Task: estimate the r²SCAN+rVV10 with HSE06 band edges result for cadmium telluride (110) (F-43m) on La2TiO5(001) (Pnma).
Answer: Ev(CdTe) - Ev(La2TiO5) 1.62 eV and Ec(CdTe) - Ec(La2TiO5) -2.19 eV

Task: estimate the r²SCAN+rVV10 with HSE06 band edges result for P63mc GaN(10-10) on Pmn21 Cu2CdSiS4(110).
Answer: Ev(GaN) - Ev(Cu2CdSiS4) -1.07 eV and Ec(GaN) - Ec(Cu2CdSiS4) -0.231 eV

Q: What does r²SCAN+rVV10 with HSE06 band edges give for K2PtS2(011) (Immm) on CaMg2As2(10-11) (P-3m1)?
A: The Ev(K2PtS2) - Ev(CaMg2As2) is -0.707 eV and the Ec(K2PtS2) - Ec(CaMg2As2) is -0.145 eV.

Q: What does r²SCAN+rVV10 with HSE06 band edges give for gallium nitride (10-10) (P63mc) on Ca4Sb2O(001) (I4/mmm)?
A: The Ev(GaN) - Ev(Ca4Sb2O) is -1.89 eV and the Ec(GaN) - Ec(Ca4Sb2O) is -0.0551 eV.

Task: estimate the r²SCAN+rVV10 with HSE06 band edges result for P-43m Cu3TaTe4(100) on Pm-3m ScF3(110), fit 2.
Answer: Ev(Cu3TaTe4) - Ev(ScF3) 6.51 eV and Ec(Cu3TaTe4) - Ec(ScF3) -0.647 eV

Task: estimate the r²SCAN+rVV10 with HSE06 band edges result for Ca3PN(110) (Pm-3m) on InGaAs2(112) (P-4m2) [zincblende (110)].
Answer: Ev(Ca3PN) - Ev(InGaAs2) 0.529 eV and Ec(Ca3PN) - Ec(InGaAs2) 1.59 eV

Task: estimate the r²SCAN+rVV10 with HSE06 band edges result for Pm-3m Ca3BiN(110) on Pm-3m BaSnO3(110).
Answer: Ev(Ca3BiN) - Ev(BaSnO3) 3.38 eV and Ec(Ca3BiN) - Ec(BaSnO3) 1.50 eV

Task: estimate the r²SCAN+rVV10 with HSE06 band edges result for BaAgSb(10-12) (P63/mmc) on boron carbide (010) (Cm).
Answer: Ev(BaAgSb) - Ev(B4C) 1.71 eV and Ec(BaAgSb) - Ec(B4C) -1.72 eV